Computed values

| crystal | symmetry | system | method | remark | surface energy [J/m²] |
|---|---|---|---|---|---|
| Cu5 Li1 S8 V2 | P-42m | (001) surface | r2SCAN meta-GGA | may be polar | 0.39 |
| Ac2 O4 Sr1 | I-42d | (100) surface | r2SCAN meta-GGA | - | 0.83 |
| ordered Hg0.25Cd0.75S | P-43m | (211) surface | r2SCAN+rVV10 | - | 0.61 |
| Au1 S2 Sc1 | R-3m | (01-15) surface | r2SCAN meta-GGA | - | 0.55 |
| Au1 H3 K1 | P4/mbm | (111) surface | r2SCAN+rVV10 | - | 0.37 |
| ordered AlSb0.75As0.25 | P-43m | (331) surface | r2SCAN+rVV10 | may be polar | 0.96 |
| KIO3 (potassium iodate) | R3c | (11-23) surface | r2SCAN meta-GGA | - | 0.35 |
| defect chalcopyrite HgAl2Te4 | - | (101) surface | r2SCAN+rVV10 | - | 0.46 |
| OsSb2 (osmium diantimonide) | Pnnm | (101) surface | r2SCAN meta-GGA | - | 1.24 |
| Cr2 Ge2 Ni2 O9 | P-3c1 | (01-13) surface | r2SCAN meta-GGA | may be polar | 1.64 |
| Ag2 F4 Li3 | P3m1 | (11-20) surface | r2SCAN meta-GGA | - | 0.59 |
| Sr2Si5N8 | Cc | (110) surface | r2SCAN meta-GGA | - | 1.67 |
| ZrTc2Zn | Fm-3m | (110) surface | r2SCAN+rVV10 | - | 1.74 |
| Ho6 Ir1 O12 | R-3 | (21-31) surface | r2SCAN meta-GGA | - | 1.18 |
| NbGe2 (niobium digermanide) | Cmcm | (111) surface | r2SCAN meta-GGA | - | 0.85 |
| Ca6 Ga12 Hf6 La6 O48 Sb1 Sc1 | R-3 | (11-20) surface | r2SCAN meta-GGA | - | 1.44 |
| Au1 In1 Te4 Zn2 | I-42m | (110) surface | r2SCAN meta-GGA | - | 0.26 |
| In3 S4 | R-3m | (0001) surface | r2SCAN meta-GGA | - | 0.03 |
| Li3 Ta1 Te4 | P-43m | (111) surface | r2SCAN+rVV10 | may be polar | 0.39 |
| S2 Sn1 Te1 Tl2 | Pnma | (102) surface | r2SCAN+rVV10 | - | 0.26 |
| Li1 P1 Se4 Zn1 | I-4 | (301) surface | r2SCAN+rVV10 | - | 0.41 |
| VO(OH) (vanadium(III) oxide hydroxide) | R3m | (0001) surface | r2SCAN+rVV10 | may be polar | 0.63 |
| Ni5 Si3 | Amm2 | (102) surface, without spin polarization | r2SCAN meta-GGA | - | 1.50 |
| Bi1 Sn1 Te4 | P-3m1 | (0001) surface | r2SCAN meta-GGA | - | 0.06 |